alpha-LiBO₂, (001) in-plane biaxial strain of -1.5%, no out-of-plane cell relaxation by DFT (PBEsol) (remark: doubtful) => hole conductivity effective mass (directional harmonic mean) 2.061 mₑ
high quartz (SiO₂), -1.5% (101̄0) biaxial strain by DFT (PBE) (remark: doubtful) => hole conductivity effective mass (directional harmonic mean) 2.459 mₑ